Calculations on substitutional Ta on the Ti site (Ta_Ti) in rutile (titanium(IV) oxide) (charge 0, spin 1/2, about C2v symmetry, nucleus: Ti with 6 O at 1.86 to 2.03 Å, 2.86 Å from the atom with the most spin, the lower in isotropic coupling's size of 2 such) with HSE06 hybrid DFT (remark: hardly checked against measurements for such a metal; the defect's images may have set the spin's place; the orbital term is left out, and may be large) yield a ⁴⁷Ti anisotropic hyperfine coupling b (A∥ = a + 2b) of -1.02 MHz.